Calculated properties

| Formula | Symmetry | Theory | Formation enthalpy [eV per atom] | experiment |
|---|---|---|---|---|
| La2PdGe | P21/m | r2SCAN meta-GGA | -0.9 | - |
| CdAl3Sb3Se | R3m | r2SCAN meta-GGA | -0.3 | - |
| Li6Cu4Be5Sn4SiS20 | I-4 | r²SCANh | -0.9 | - |
| CsTaWN4 | R-3m | r²SCAN+rVV10 | -0.9 | - |
| chalcopyrite MgSnSb2 | - | HSE06+D3 | -0.1 | - |
| Nb9Sn4C6 | R-3m | DFT (PBEsol) | -0.5 | - |
| MgGa2GeN4 | P-42m | r2SCAN meta-GGA | -0.6 | - |
| LiCuAl2S4 | P21 | r2SCAN meta-GGA | -1.2 | - |
| Cs2SiTe3 | C2/m | DFT (PBEsol) | -0.7 | - |
| Pb3TiO5 | P21 | r2SCAN meta-GGA | -1.9 | - |
| AlAs2O6 | P63 | r2SCAN meta-GGA | -1.9 | - |
| VNF | P4/mmm | r2SCAN meta-GGA | -1.9 | - |
| K2NiP2 | Cmcm | r2SCAN meta-GGA | -0.6 | - |
| orthorhombic YF3 | Pnma | r2SCAN meta-GGA | -4.5 | formation enthalpy -1718.8 kJ/mol (298 K) |
| SrNi7Si3 | P4/nmm | r2SCAN meta-GGA | -0.4 | - |
| Zr3Re10N20 | Pnnm | r2SCAN meta-GGA | -0.5 | - |
| MgZn2O3 | Cc | r2SCAN meta-GGA | -2.0 | - |
| Zr4Mn3Fe3Co2 | Amm2 | r2SCAN meta-GGA | -0.2 | - |
| B4 MgSe | - | r2SCAN meta-GGA | -1.5 | MgSe (rocksalt, Fm-3m): formation enthalpy -272.3 kJ/mol (298 K) |
| HoErLuYO6 | Ibca | r2SCAN meta-GGA | -3.9 | - |
| Cs4Nb20S41 | P3m1 | r²SCAN+rVV10 | -1.3 | - |
| Ba2SrTeO6 | R-3 | r2SCAN meta-GGA | -2.6 | - |
| Pb2PtSe2 | P1 | r2SCAN meta-GGA | -0.5 | - |
| ZnBeS2 | R3m | r²SCANh | -1.1 | - |